Simulation summary

HSE06 on r2SCAN+rVV10 geometries predicts that gadolinium-doped HfO2 in the polar Pca2_1 phase, Gd on 12.5% of cation sites with compensating V_O on 3.12% of O sites ((001) film, -2% biaxial strain, one Hf28Gd4O62 SQS) (remark: not checked against measurements; 4f levels left out) has a calculated band gap (counting any defect levels) of 5.46 eV.
r2SCAN+rVV10 gives one H2 molecule in vitreous InGaZnO4 (most favorable site in one cell, center to nearest glass atom 2.01 Å before insertion, shortest contact after insertion 2.00 Å for H–Zn, no thermal motion) (remark: a learned potential made the glass; for the intact gas, which may also react with the glass) a harmonic wavenumber of the guest with the glass held still (highest mode) of 4040 cm-1, a harmonic wavenumber of the guest with the glass held still (2nd highest mode) of 800 cm-1, a harmonic wavenumber of the guest with the glass held still (3rd highest mode) of 640 cm-1, a harmonic wavenumber of the guest with the glass held still (4th highest mode) of 460 cm-1, a harmonic wavenumber of the guest with the glass held still (5th highest mode) of 300 cm-1 and a harmonic wavenumber of the guest with the glass held still (6th highest mode) of 260 cm-1.
optB88-vdW//rev-vdW-DF2 predicts that CH3CH(C)NC(CH3)NCH(CH)CH3 adsorbed on the Co(0001) surface (remark: the same calculation in rev-vdW-DF2 missed its lab check) has a formation energy (against CH4(g), NH3(g) and H2(g)) of 7.49 eV.
r2SCAN on HSE06 geometries gives a silver dopant on a zinc site in zinc oxide (ZnO) (charge +1, spin 1, about Cs symmetry, nucleus: Zn with 4 O at 1.95 to 2.03 Å, 3.24 Å from the atom with the most spin) (remark: the isotropic part lacks core polarization) an isotropic ⁶⁷Zn hyperfine coupling a of -5.40 MHz and an axial ⁶⁷Zn hyperfine coupling b (A∥ = a + 2b) of 0.60 MHz.
RPBE//rev-vdW-DF2 predicts that CH2C(CH2)N* dissociation to CH2CN* + CH2* on Si-precovered NiSi(111) (Ni/Si termination, 13.0 Si adatoms nm⁻²) (in-plane cell area 1.16 nm²) (remark: not checked against measurements) has a reaction energy (each species adsorbed separately) of 0.19 eV.
HSE06 hybrid DFT gives a lithium dopant on a beryllium site in wurtzite beryllium oxide (P63mc) (most stable configuration of each charge state) (remark: not checked against measurements) a change in formation energy at a hydrostatic volume change of -1.5% (charge 0) of 119 meV, a change in formation energy at a hydrostatic volume change of +1.5% (charge 0) of -121 meV, a change in formation energy at -2% biaxial strain in the (001) plane (charge 0) of 365 meV, a change in formation energy at +2% biaxial strain in the (001) plane (charge 0) of -379 meV, a change in formation energy at -1% strain under uniaxial stress along [100] in the most favourable orientation (charge 0) of 69 meV and a change in formation energy at +1% strain under uniaxial stress along [100] in the most favourable orientation (charge 0) of -72 meV.
r2SCAN+rVV10 predicts that a Hf atom (in HfI3; bonded to 3 I, and to 3 F of the surface) of reacted HfI4 (split into HfI3 (on F) and I (on Hf)) on HfO2(-111) (monoclinic, fluorinated, F coverage 18.3 nm⁻²) (coverage 0.76 × 10¹⁴ cm⁻²) (remark: the surface is metastable, as it has a lower form; other products may be lower) has a bond length Hf-I of 2.69 Å, a shortest bond length Hf-F (to the surface) of 2.15 Å, a longest bond length Hf-F (to the surface) of 2.25 Å and a height above the adsorbate-free surface's top heavy atom of 1.3 Å.
vdW-DF2 gives adsorbed CF2 on the NH-terminated TiN(111) surface, with NH groups occupying all of the next N positions (coverage 1.08 per nm², reacted: CHF2 (with H from the surface, on N)) (remark: not checked against measurements; an idealized termination; other products may be lower) a reactive adsorption energy from the gas (negative if exothermic) of -2.85 eV.
r2SCAN+rVV10 predicts that a parallel bilayer of SnS2 on ZrS2 in AbC CaB stacking (sites lettered from the bottom, anions in capitals, strained to a common lattice) (remark: not checked against measurements) has an energy relative to AbC AbC stacking of 74.42 meV per unit cell, an interlayer spacing between the facing atomic planes of 3.647 Å and an electrostatic potential step (vacuum above minus below) of 101.8 mV.
ωB97M-V//ωB97X-D3(BJ) predicts that the gas-phase dissociation CClBrI2⁻ → CClBrI⁻ + I (remark: not checked against measurements) has a dissociation energy at 0 K of 1.16 eV.
r2SCAN+rVV10//rev-vdW-DF2 predicts that the reaction CH3CCHC(CH2)O* + O* → CH3CCHC(CH)O* + OH* on Mo(321) (remark: not checked against measurements) has a reaction energy (each species adsorbed separately) of 0.41 eV.
r2SCAN with half a core hole gives an O atom (neighbours Ga at 1.82 Å (which has 5 O), Zn at 1.93 Å (4 O), In at 2.11 Å (5 O); 2.78 Å from the defect) at an O vacancy (charge +2; the missing O was bonded to 2 In and 1 Zn; nearest metals In at 2.6 Å, In at 2.6 Å, Zn at 2.9 Å, Ga at 3.1 Å and In at 3.5 Å) in amorphous oxide with a metal composition of In:Ga:Zn = 3:1:1 (remark: such values missed their lab check; a learned potential made the glass; includes a lasting rearrangement of the glass) a shift of the onset of the O K-edge absorption (relative to the same atom without the defect) of -0.78 eV and a shift of the centroid of the O K-edge absorption (relative to the same atom without the defect) of 0.17 eV.
HSE06 hybrid DFT gives H_i in the interfacial region of Si4O5N2 on Si(001) (0.4 Å into Si from interface 2, 1 Si bonds at q = +1, 1 Si bonds at q = -1) (remark: one site in one model; this method missed its lab check; includes rebonding) a vertical level above valence band of Si (charge 0 to +1) of 0.09 eV, a relaxation energy after the vertical transition (charge 0 to +1) of 0.79 eV and a mass-weighted displacement ΔQ between the charge states (+1/0) of 11.9 amu^½ Å.
RPBE on rescaled rev-vdW-DF2 geometries gives the Pt(111) slab with a single S-for-Pt substitution at 2.3 Å depth (optimized geometry has S off its nominal site) (remark: the same calculation in rev-vdW-DF2 missed its lab check on pure metals) a substitution energy (S taken from gaseous H2S minus H2, Pt returned to solid Pt) of 0.94 eV and a segregation energy (from the like site 4.6 Å deep, negative if this site is favored) of -0.34 eV.
optB88-vdW//r2SCAN+rVV10 predicts that the reaction O-H* + MoF6 → O-MoF5* + HF on 4H-SiC(0001) surface with one OH group bonded to each topmost Si (A = 0.98 nm² per cell) (remark: not checked against measurements; on the hexagonally stacked one of this polytype's two terraces) has a reaction energy (from the separated reactants to the adsorbed products) of -0.44 eV, a reaction energy (from the separated reactants to the separated products) of -0.01 eV and a desorption energy of the gaseous product of 0.42 eV.
PBEsol on HSE06 geometries predicts that the model's 13 Si atoms bonded to four O in the amorphous SiO2 on the channel's lower face in a stack of HfO2/SiO2 gate stack on Si(110) (remark: atoms' shifts narrowly missed their lab check; one small model of the interface; the frozen core made Si's shifts 12% too large in test molecules; includes this model's interface dipole) has a mean initial-state Si 2p binding-energy shift (relative to the mean line inside the Si) of 1.05 eV, a lowest initial-state Si 2p binding-energy shift (relative to the mean line inside the Si) of 0.58 eV and a highest initial-state Si 2p binding-energy shift (relative to the mean line inside the Si) of 1.35 eV.